Calculated properties

(H$_{3}$O)SO$_{3}$Cl [Pnma]; r2SCAN+rVV10 shifted to the HSE06 gap; RI at 589 nm (along a): 1.63; n (E ∥ b, λ = 589 nm): 1.58; refractive index along the c axis at 589 nm: 1.63
Li$_{2}$NbOF$_{5}$ [C2]; HSE06 hybrid DFT; calculated VBM–CBM gap: 6.57 eV
TiZn$_{3}$ [P6$_{3}$/mmc]; r2SCAN meta-GGA; Zn–Zn nearest-neighbor distance: 2.67 angstrom; NN Ti–Zn separation: 2.70 angstrom
HfFePt$_{2}$ [I4/mmm]; r2SCAN meta-GGA; density of states at the Fermi energy: 0.44 per eV per atom
Sr$_{2}$AuIn$_{7}$ [P$\bar{4}$m2]; r2SCAN meta-GGA; abs. cross section per particle volume (small sphere in water, 400–700 nm): 12 μm²/μm³; abs. cross section per particle volume (small sphere in water, 700–1350 nm): 4.8 μm²/μm³
PdAu$_{2}$Ga$_{8}$ [C2/m]; r2SCAN meta-GGA; average Bader charge of Pd: -0.82 e; average Bader charge of Au: -1.00 e; average Bader charge of Ga: 0.35 e
Pd$_{8}$Al$_{2}$Te [C2/m]; r2SCAN meta-GGA; free-carrier plasma energy without interband screening: 4.62 eV; minimum unscreened ħω_p over polarizations: 3.74 eV; quasi-static Q$_{LSPR}$ (−ε$_{1}$/ε$_{2}$) at 633 nm: 0.22; solar energy absorption of an opaque layer: 39 %; VLT (10 nm film): 28 %; width of the photon-energy range with hyperbolic dispersion: 0.00 eV
ZnMoTeO$_{6}$ [P2$_{1}$2$_{1}$2]; r2SCAN+rVV10 shifted to the HSE06 gap; RI at 589 nm (along a): 2.28; n (E ∥ b, λ = 589 nm): 2.36; refractive index along the c axis at 589 nm: 2.12